First-principles data

Crystal & Space group & Functional & Result \\
\hline
Ga$_{3}$Mg$_{2}$Pd$_{4}$ & C2/m & r2SCAN & worst-axis resistivity scaling figure of merit ρ$_{0}$ × λ 15.3 ×10⁻¹⁶ Ω m² \\
Ba$_{2}$NpScSe$_{6}$ & P2$_{1}$/c & r2SCAN+rVV10 & size of the Sc NMR quadrupolar coupling C$_{Q}$ 3.07 MHz; frequency of the uppermost Sc NQR line 0.629 MHz \\
AgCl$_{6}$CrRb$_{2}$ & P$\bar{3}$m1 & r2SCAN+U+rVV10 shifted to the HSE06 gap & n$_{⊥c}$ (λ = 589 nm) 1.81; index of refraction for c-polarized light (589 nm) 1.85 \\
Br$_{6}$CsLaRb$_{2}$ & P2$_{1}$/c & r2SCAN+rVV10 & hull distance 59 meV atom⁻¹; atomization energy per atom 3.66 eV atom⁻¹; density 3.73 g/cc \\
Cd$_{4}$CoPo$_{5}$ & I$\bar{4}$ & r2SCAN & Néel transition temperature 57 K; mean-field transition temperature T$_{MF}$ 74 K; paramagnetic Curie temperature θ$_{p}$ -79 K; magnon energy bandwidth 14 meV; maximum magnon velocity 10 km/s; lowest magnon propagation speed 7.4 km/s \\
CsF$_{6}$LaRb$_{2}$ & C2/m & r2SCAN & cell volume per atom 24.2 Å³/atom \\
BaMnMo2O8 & R-3 & r2SCAN+U & conduction-band effective mass parallel to the ab plane 8.8 m_0; m$_{e}$* along c 19 m_0 \\
AlIn$_{2}$LaS$_{6}$ & C2/c & r2SCAN + spin-orbit coupling & SOC-induced valence-band spin splitting 0.00 meV; spin-splitting parameter α of the valence band 0.00 eV Å; spin splitting Δ$_{CB}$ 0.00 meV; spin-splitting coefficient α$_{CB}$ 0.00 eV Å \\